First-principles data

single Zn atom on free-standing ML 1T-HfS2 with a top-bottom S vacancy pair at the shortest possible separation, in its most strongly bound position by r2SCAN+rVV10 (remark: the spin state depends on the k-mesh) -> Zn magnetic moment (Hirshfeld) 0.13 Bohr magnetons, total spin magnetic moment 0.0 Bohr magnetons